Simulation summary

quartz-type BPO4 (space group P3121) by r2SCAN+rVV10 → net spin moment 0.00 Bohr magnetons per atom
orthorhombic Nb2CuSi2 (space group No. 71) by r2SCAN+rVV10 → net spin moment 0.00 Bohr magnetons per atom
rhombohedral GeP2S6 (space group No. 146) by r2SCAN+rVV10 → net spin moment 0.00 Bohr magnetons per atom
monoclinic Bi14O20(SO4) (space group No. 8) by r2SCAN+rVV10 → net spin moment 0.00 Bohr magnetons per atom
orthorhombic Fe5Ga3 (space group No. 65) by r2SCAN → net spin moment 1.63 Bohr magnetons per atom
Sr4Zn3GaH4 (space group Pmm2) by r2SCAN → net spin moment 0.00 Bohr magnetons per atom
tetragonal Ta4NbGeB2 (space group No. 140) by r2SCAN → net spin moment 0.00 Bohr magnetons per atom
Ag2HgSiTe4 (space group I-42m) by r2SCAN → net spin moment 0.00 Bohr magnetons per atom
Ca2PF (space group R-3m) by r2SCAN → net spin moment 0.00 Bohr magnetons per atom
scheelite hafnium germanate by r2SCAN+rVV10 → net spin moment 0.00 Bohr magnetons per atom
high-barium disilicate by r2SCAN → net spin moment 0.00 Bohr magnetons per atom
trirutile-type Li2MoF6 (space group P42/mnm) by r2SCAN+U (remark: the magnetic order is undecided) → net spin moment 0.22 Bohr magnetons per atom
Y12Al3O5 (space group Ia-3d) by r2SCAN (remark: the magnetic order is undecided) → net spin moment 0.12 Bohr magnetons per atom
tetragonal LaFeSi (space group No. 129) by PBEsol → net spin moment 0.00 Bohr magnetons per atom
SF6 (space group C2/m) by r2SCAN+rVV10 → net spin moment 0.00 Bohr magnetons per atom
orthorhombic LiAuS (space group No. 70) by r2SCAN → net spin moment 0.00 Bohr magnetons per atom
monoclinic VMn3P4 (space group No. 6) by r2SCAN → net spin moment 0.00 Bohr magnetons per atom
monoclinic CuMg2V2O8 (space group No. 14) by r2SCAN+rVV10 (remark: the magnetic order is undecided) → net spin moment 0.08 Bohr magnetons per atom
monoclinic Ba2Ti6O13 (space group No. 12) by r2SCAN → net spin moment 0.00 Bohr magnetons per atom
B5H9 (space group I4mm) by r2SCAN → net spin moment 0.00 Bohr magnetons per atom
tetragonal TmTiGe (space group No. 129) by r2SCAN (remark: 4f moments left out) → net spin moment 0.17 Bohr magnetons per atom
orthorhombic Pd4InSi (space group No. 62) by r2SCAN → net spin moment 0.00 Bohr magnetons per atom
monoclinic Ag2SiSe3 (space group No. 14) by r2SCAN → net spin moment 0.00 Bohr magnetons per atom
orthorhombic YbPdSn2 (space group No. 63) by r2SCAN → net spin moment 0.00 Bohr magnetons per atom